HfO2 in Pca21, C on O's site, on the O site with 4 Hf neighbours at a mean 2.18 Å, net spin 0 μB at charge +4 and 1 μB at charge +3, in a metastable form at charge +4
functional: HSE06 + one-dimensional multiphonon theory
remark: it has rearranged away from the named sites; the repulsion is overstated; depends on where the coupling is taken; such values missed their lab check badly, and real capture can be far faster
direct MPE hole capture cross section at 300 K (initial charge +3): 8.9e-21 cm²
direct MPE hole capture cross section at 150 K (initial charge +3): 7.8e-23 cm²
direct MPE hole capture cross section at 450 K (initial charge +3): 1.2e-19 cm²
C_p (300 K, direct multiphonon capture, defect charge q = +3 before capture): 5.6e-14 cm³/s
local Arrhenius activation energy of the cross-section for capturing a hole at charge +3, near 300 K: 0.17 eV

θ-Al2O3 in C2/m, vacancy of O, on the O site with 3 Al neighbours at a mean 1.79 Å, net spin 1 μB at charge +1 and 0 μB at charge 0, in a metastable form at charge +1
functional: r²SCAN + one-dimensional multiphonon theory with HSE06 coupling
remark: one charge is never the lowest (negative U); other routes probably dominate; such values missed their lab check badly, and real capture can be far faster
electron capture cross-section σ_n at 300 K via direct multiphonon emission, defect charge q = +1 before capture: 4e-19 cm²

3C-silicon carbide in F-43m, N(i), net spin 1 μB at charge +2 and 0 μB at charge +1
functional: HSE06 + one-dimensional multiphonon theory
remark: the spin is unsure; other routes probably dominate; such values missed their lab check badly, and real capture can be far faster
electron capture cross-section σ_n at 300 K via direct multiphonon emission, defect charge q = +2 before capture: 9.1e-24 cm²
electron capture cross-section σ_n at 150 K via direct multiphonon emission, defect charge q = +2 before capture: 7.9e-24 cm²
electron capture cross-section σ_n at 450 K via direct multiphonon emission, defect charge q = +2 before capture: 2.1e-23 cm²
electron trapping coefficient at 300 K via direct multiphonon emission, trap charge state +2 prior to capture: 1.9e-16 cm³/s
activation energy of the electron capture cross-section near 300 K, charge state +2: 0.03 eV
direct MPE hole capture cross section at 300 K (initial charge +1): 2.6e-19 cm²

monoclinic zirconia in P2_1/c, Ti(Zr), net spin 2 μB at charge +2 and 1 μB at charge +1
functional: DD-r²SCAN + one-dimensional multiphonon theory with HSE06 coupling
remark: the same atoms are lower as another defect; the host also self-traps holes; from an extrapolated curve; such values missed their lab check badly, and real capture can be far faster
direct MPE hole capture cross section at 300 K (initial charge +1): 1.3e-17 cm²

HZO in Pc, C(O), on the O site with 1 Hf + 2 Zr neighbours at a mean 2.11 Å, net spin 0 μB at charge 0 and 1 μB at charge -1, in a metastable form at charge -1
functional: HSE06 + one-dimensional multiphonon theory
remark: one charge is never the lowest (negative U); a lower electronic state was found; one vibration describes it poorly; from an extrapolated curve; other routes probably dominate; such values missed their lab check badly, and real capture can be far faster
electron capture cross-section σ_n at 300 K via direct multiphonon emission, defect charge q = 0 before capture: 8.8e-18 cm²
electron capture cross-section σ_n at 150 K via direct multiphonon emission, defect charge q = 0 before capture: 6.2e-18 cm²
electron capture cross-section σ_n at 450 K via direct multiphonon emission, defect charge q = 0 before capture: 1.2e-17 cm²
electron trapping coefficient at 300 K via direct multiphonon emission, trap charge state 0 prior to capture: 7.6e-11 cm³/s
activation energy of the electron capture cross-section near 300 K, charge state 0: 0.02 eV

wurtzite aluminum nitride in P6_3mc, Sr(Al), net spin 2 μB at charge +1 and 1 μB at charge 0
functional: HSE06 + one-dimensional multiphonon theory
remark: the carrier changes its orbital on the way; from an extrapolated curve; such values missed their lab check badly, and real capture can be far faster
direct MPE hole capture cross section at 300 K (initial charge 0): 7.3e-15 cm²
direct MPE hole capture cross section at 150 K (initial charge 0): 1.1e-14 cm²
direct MPE hole capture cross section at 450 K (initial charge 0): 5.4e-15 cm²
C_p (300 K, direct multiphonon capture, defect charge q = 0 before capture): 6.8e-08 cm³/s
local Arrhenius activation energy of the cross-section for capturing a hole at charge 0, near 300 K: -0.02 eV

anatase titanium dioxide, Ni(Ti), net spin 0 μB at charge 0 and 1 μB at charge -1
functional: r²SCAN + one-dimensional multiphonon theory with HSE06 coupling
remark: the same atoms are lower as another defect; the host also self-traps holes; other routes probably dominate; such values missed their lab check badly, and real capture can be far faster
direct MPE hole capture cross section at 300 K (initial charge -1): 1.3e-17 cm²

tetragonal strontium titanate, Cr(Ti), net spin 0 μB at charge +2 and 1 μB at charge +1
functional: DD-r²SCAN + one-dimensional multiphonon theory with HSE06 coupling
remark: the same atoms are lower as another defect; a lower electronic state was found; depends on the cell's size; may include a distortion of the host itself; other routes probably dominate; such values missed their lab check badly, and real capture can be far faster
direct MPE hole capture cross section at 300 K (initial charge +1): 1.2e-17 cm²

diamond cubic silicon in Fd-3m, Bi(Si)–Bi(Si) pair, net spin 1 μB at charge +1 and 0 μB at charge 0
functional: HSE06 + one-dimensional multiphonon theory
remark: one charge is never the lowest (negative U); it has rearranged away from the named sites; the pair isn't bound at some charges; one vibration describes it poorly; such values missed their lab check badly, and real capture can be far faster
direct MPE hole capture cross section at 300 K (initial charge 0): 2e-24 cm²
direct MPE hole capture cross section at 450 K (initial charge 0): 4.2e-22 cm²
C_p (300 K, direct multiphonon capture, defect charge q = 0 before capture): 3.1e-17 cm³/s

beta-Si3N4 in P63/m, Al on Si's site next to a vacancy of N, on the N site with 3 Si neighbours at a mean 1.73 Å, net spin 0 μB at charge +2 and 1 μB at charge +1
functional: DD-r²SCAN + one-dimensional multiphonon theory with HSE06 coupling
remark: one charge is never the lowest (negative U); such values missed their lab check badly, and real capture can be far faster
direct MPE hole capture cross section at 300 K (initial charge +1): 5.9e-21 cm²

bixbyite In2O3 in Ia-3, Ru on In's site, on the In site with 6 O neighbours at a mean 2.18 Å, net spin 3 μB at charge +2 and 2 μB at charge +1
functional: DD-r²SCAN + one-dimensional multiphonon theory with HSE06 coupling
remark: the host also self-traps holes; the repulsion is overstated; such values missed their lab check badly, and real capture can be far faster
direct MPE hole capture cross section at 300 K (initial charge +1): 1.3e-24 cm²